Calculated properties

## Cu3Ta7O19 (P63/m)
r2SCAN meta-GGA results
strongest infrared line: 483 cm-1
strongest infrared line's intensity: 9964 km/mol
total infrared intensity: 47448 km/mol
highest polar longitudinal frequency: 997 cm-1

## Bi2Ba2O2Te3 (C2/m)
r2SCAN+rVV10 results
nearest neighbours (Bi–O): 2.11 Å
nearest neighbours (Ba–O): 2.63 Å
nearest neighbours (Bi–Te): 3.10 Å

## ordered Sr0.5Ca1.5Ge (Pmc21)
r2SCAN meta-GGA results
static dielectric constant: 25.1

## strontium thiogallate (Fddd)
r2SCAN meta-GGA results
electron Frohlich coupling: 1.82
electron polaron binding: 65 meV
hole Frohlich coupling: 2.16
hole polaron binding: 78 meV
mean longitudinal polar phonon: 35 meV

## GaNd3 (Pm-3m)
r2SCAN meta-GGA results
phonon-limited resistivity at 300 K: 130.0 μΩ cm

## SrP3 (C2/m), positive charge carriers (holes)
r2SCAN with spin–orbit coupling results
remark: The undoped crystal's own electrons and holes change the coefficient by 10 μV/K or more up to 10¹⁹ per cm³ at 300 K, up to 10²⁰ at 600 K and up to 10²⁰ at 900 K, and the second set's often at heavier doping and lower temperature too. Those values hang on the gap, and on giving electrons and holes the same relaxation time. r2SCAN can close a real gap. HSE06 gives these bands a gap of 0.31 eV
Seebeck coefficient at 900 K (doping 1e+18 per cm³): 9 μV/K
Seebeck coefficient at 900 K (doping 1e+19 per cm³): 39 μV/K
Seebeck coefficient at 900 K (doping 1e+20 per cm³): 150 μV/K
Seebeck coefficient at 900 K (doping 1e+21 per cm³): 48 μV/K

## Al2Ag2Se3S (C2)
r2SCAN meta-GGA results
highest polar longitudinal frequency: 457 cm-1

## hexagonal palladium silicide
r2SCAN with spin–orbit coupling results
remark: The undoped crystal's own electrons and holes change the coefficient by 10 μV/K or more up to 10²¹ per cm³ at 300 K, up to 10²¹ at 600 K and up to 10²¹ at 900 K, and the second set's often at heavier doping and lower temperature too. Those values hang on the overlap, and on giving electrons and holes the same relaxation time. HSE06 gives these bands no gap
undoped conductivity over relaxation time (a, 300 K): 350 ×10¹⁸ per Ω m s
undoped conductivity over relaxation time (a, 600 K): 350 ×10¹⁸ per Ω m s
undoped conductivity over relaxation time (a, 900 K): 350 ×10¹⁸ per Ω m s
undoped conductivity over relaxation time (c, 300 K): 490 ×10¹⁸ per Ω m s
undoped conductivity over relaxation time (c, 600 K): 490 ×10¹⁸ per Ω m s
undoped conductivity over relaxation time (c, 900 K): 480 ×10¹⁸ per Ω m s